* glassy Al24.9Y14.4Zr4.4O33.8N22.5: DFT (r2SCAN) (remark: a learned potential made the glass) DC dielectric constant 14.6
* glassy Al23Hf14.1O62.8: DFT (r2SCAN) (remark: a learned potential made the glass) DC dielectric constant 12.3
* glassy Sn14.6In6.2Si5.8W5.8O67.6: DFT (r2SCAN) (remark: a learned potential made the glass) DC dielectric constant 11.8
* glassy Hf22.7Si6.3Zr4.3O66.7: DFT (r2SCAN) (remark: a learned potential made the glass) DC dielectric constant 15.5
* glassy GeSeS (atomic ratio Ge:Se:S = 33:34:33): DFT (r2SCAN) (remark: a learned potential made the glass) DC dielectric constant 7.04
* glassy Si20.6Al13.1Zr1.8O64.5: DFT (r2SCAN) (remark: a learned potential made the glass) DC dielectric constant 5.75
* glassy In17.4Sn13.9Zn7.4O61.3: DFT (r2SCAN) (remark: a learned potential made the glass) DC dielectric constant 14.5
* glassy Hf28.8La5.5O65.8: DFT (r2SCAN) (remark: a learned potential made the glass) DC dielectric constant 20.7
* glassy Hf21.9Mg19.4O49.9N8.8: DFT (r2SCAN) (remark: a learned potential made the glass) DC dielectric constant 17.3
* glassy Zn20Zr12Hf8O60: DFT (r2SCAN) (remark: a learned potential made the glass) DC dielectric constant 18.2
* glassy Hf14.7Zr10.6Al4.8Si4.1O65.9: DFT (r2SCAN) (remark: a learned potential made the glass) DC dielectric constant 16.6
* glassy Al30La14.8O31.5N23.8: DFT (r2SCAN) (remark: a learned potential made the glass) DC dielectric constant 17.2
* amorphous Hf51La49 oxide: DFT (r2SCAN) (remark: a learned potential made the glass) DC dielectric constant 22.8
* glassy Al21.3Mg17Si4.3O57.4: DFT (r2SCAN) (remark: a learned potential made the glass) DC dielectric constant 8.38
* amorphous Hf68Ba19Al13 oxynitride with 31% N: DFT (r2SCAN) (remark: a learned potential made the glass) DC dielectric constant 17.2
* amorphous Ta95Ti5 oxide: DFT (r2SCAN) (remark: a learned potential made the glass) DC dielectric constant 20.0
* glassy Si38.1Al3.3O13.5N45.1: DFT (r2SCAN) (remark: a learned potential made the glass) DC dielectric constant 7.94
* glassy Al26La14O60: DFT (r2SCAN) (remark: a learned potential made the glass) DC dielectric constant 15.9
* amorphous Al71Si18B11 oxide: DFT (r2SCAN) (remark: a learned potential made the glass) DC dielectric constant 6.82
* glassy Hf21.6Ta6.8Si3.9O67.8: DFT (r2SCAN) (remark: a learned potential made the glass) DC dielectric constant 15.7
* glassy La23.9Si7.5Hf6O62.7: DFT (r2SCAN) (remark: a learned potential made the glass) DC dielectric constant 21.1
* glassy Al25.6Si7.9Hf4.1O62.4: DFT (r2SCAN) (remark: a learned potential made the glass) DC dielectric constant 7.70
* glassy GeTeSe (atomic ratio Ge:Te:Se = 32:34:34): DFT (r2SCAN) (remark: a learned potential made the glass) DC dielectric constant 15.8
* amorphous Hf93Ti7 oxide: DFT (r2SCAN) (remark: a learned potential made the glass) DC dielectric constant 19.7